Crystal	Symmetry	Case	Theory	Remark	Result
monoclinic Zn₄Ca₄AsP₃H₄	#8	-	hybrid DFT (HSE06)	doubtful: it includes the strain energy of another functional's geometry	enthalpy of mixing ΔH_mix from the P63mc end members CaZnPH and CaZnAsH 1.619 meV per atom
tetragonal Al₃P₂As	#115	Pb atom occupying an Al lattice site (Pb_Al) (site 4 of 4), 1 in 24	PET-OMat-S (machine-learned potential)	-	substitution energy 1.86 eV
rhombohedral Ni₅PdCo(112̄0) slab	#160	6.3 Å film	DFT (r2SCAN)	-	workfunction 4.44 eV
hexagonal GaNi₃Te₂	#194	-	PBEsol+DMFT	-	highest long-lived on-site d-electron moment in the paramagnetic (PM) phase 0.087 μB; instantaneous d-shell moment (maximum over sites) 0.998 μB; quasiparticle mass renormalisation 1.306
tetragonal Cu₄Ni₂Y(101) slab	#139	7.6 Å film	HSE12s+SOC	-	DOS near EF (about ±0.2 eV) 0.401 states/eV per atom
orthorhombic YAsSe(010) slab	#62	7.7 Å film	DFT (PBEsol)	-	surface energy per unit area 0.98 J m⁻²
monoclinic PtLa₄SeS₂	#10	Te atom occupying a Se lattice site (Te_Se), 1 in 4	PET-OMat-S (machine-learned potential)	-	substitution energy 1.07 eV
Ti3VAl2C2	P-3m1	-	DFT (PBEsol)	-	DOS near EF (about ±0.4 eV) 0.451 states/eV per atom
tetragonal Ga₂Co(100) slab	#139	7.9 Å film	r2SCAN+rVV10	-	surface energy per unit area 1.67 J m⁻²
B3 magnesium telluride	-	Si atom occupying a Te lattice site (Si_Te), 1 in 16	WC	-	net spin magnetic moment per cell 2 μB; largest local spin magnetic moment μ_spin 1.048 μB
rhombohedral LaH₂I	#166	-	DFT (LDA)	-	harmonic average of the effective mass of holes over crystal directions 1.186 m_0
trigonal Cu₂AsCl(112̄0) slab	#156	10.0 Å film	BLYP	-	workfunction 4.90 eV
Sc4Cu3Ag3	Amm2	-	r2SCAN+SOC	doubtful: it includes the strain energy of another functional's geometry	enthalpy of mixing ΔH_mix from the I4/mmm end members Sc₂Ag₃ and Sc₂Cu₃ 29.07 meV per atom
trigonal Y₃SeS₂	#164	neutral Y vacancy (V_Y) (next to 3 S and 3 Se), 24-atom cell	DFT (r2SCAN)	-	mean radial shift ⟨Δr⟩ of the defect's first neighbours (negative if inward) 0.000 Å; maximum atomic displacement in the host lattice 0.082 Å
orthorhombic Al₂AgMgSr	#44	-	AM05	-	DOS near EF (about ±0.2 eV) 0.511 states/eV per atom
rhombohedral chromium diboride(112̄0) slab	#166	8.7 Å film	MACE-MPA-0 (machine-learned potential)	-	surface energy per unit area 2.94 J m⁻²
Rh₂Ge	-	(100) film, about 11 Å thick, with Au for the outermost Rh	hybrid DFT (HSE06)	-	workfunction 4.45 eV
Hg2Zn3Se3Te2	Cm	-	PET-OMAD-S (machine-learned potential)	-	mean atomic volume 26.9 Å³ per atom
triclinic molybdic anhydride	#1	neutral Mo vacancy (V_Mo) (site 3 of 4), 32-atom cell, Mo-rich	SCAN+rVV10	doubtful: it includes the strain energy of another functional's geometry	formation energy E_f 12.49 eV
triclinic RhIr₅Hf₆	#2	neutral native Hf interstitial (Hfᵢ), 24-atom cell, from the pure elements	OFR2	doubtful: it includes the strain energy of another functional's geometry	formation energy E_f 4.84 eV
rhombohedral In₃Se(112̄0) slab	#166	9.8 Å film	DFT (PBEsol)	-	workfunction 4.00 eV
trigonal CuLaMgP₂(112̄0) slab	#156	6.2 Å film	DFT (r2SCAN)	-	ionization energy 3.91 eV
orthorhombic In₄ZnCa(110) slab	#63	4.3 Å film	DFT (r2SCAN)	-	DOS near EF (about ±0.2 eV) 0.428 states/eV per atom
trigonal Sn₂VSe₆	#162	sheet, 1 layer	r2SCAN+D3(BJ)	doubtful: the cells may differ in a second way, such as a distortion that only some of them made, so their differences needn't come from the stated change	DOS near EF (about ±0.2 eV) 0.337 states/eV per atom
rhombohedral InZn₂Sr	#160	-	r2SCAN+SOC	-	E_f -0.30 eV per atom
monoclinic HfBa₂S₄	#11	As atom occupying a S lattice site (As_S) (site 1 of 3), 1 in 16	TM	-	theoretical maximum bandgap in the neighbourhood of the Fermi energy 1.567 eV; theoretical HOMO-LUMO gap 0.378 eV
tetragonal Ni₅Co₄	#139	-	EAM (force field)	-	C44 113.6 GPa; νH 0.317; longitudinal sound speed in the polycrystalline material 5.609 km s⁻¹; isotropic aggregate VS 2.904 km s⁻¹; Debye temperature (elastic) 435.0 K
tetragonal Ti₃Hf₂CN₄(110) slab	#107	8.7 Å film	r2SCAN+SOC	-	DOS near EF (about ±0.2 eV) 0.338 states/eV per atom
cubic ZrHfSrBaO₆	#216	-	PET-OMat-S (machine-learned potential)	-	mean atomic volume 14.7 Å³ per atom
orthorhombic GaCr₂V₂Se₈(110) slab	#44	5.0 Å film	HSEsol	-	magnetic moment per atom 0.69 μB/atom
tetragonal barium tungsten oxide	-	Gd atom occupying a Ba lattice site (Gd_Ba), 25% Gd	HSE12s	doubtful: the cells may differ in a second way, such as a distortion that only some of them made, so their differences needn't come from the stated change	theoretical maximum bandgap in the neighbourhood of the Fermi energy 3.837 eV; theoretical HOMO-LUMO gap 1.462 eV
triclinic SnInPt₂Ba	#2	neutral Sn-on-In antisite defect (Sn_In), 30-atom cell, from the pure elements	r2SCAN+SOC	doubtful: it includes the strain energy of another functional's geometry	formation energy E_f -0.17 eV